Q: What does r2SCAN+rVV10 give for Cs5GeP3 [P-62m]?
A: The enthalpy of formation is -0.42 eV atom⁻¹.

As measured, Cu2SO4 (Fddd) has a formation enthalpy of -748 kJ/mol (298.15 K).
Q: What does r2SCAN+D4 give for Cu2SO4 [#70]?
A: The enthalpy of formation is -0.99 eV atom⁻¹.

Q: What does r2SCAN give for Li8NS [#221]?
A: The enthalpy of formation is -0.36 eV atom⁻¹.

Q: What does r2SCAN give for BaCdSbAs [Imm2]?
A: The enthalpy of formation is -0.83 eV atom⁻¹.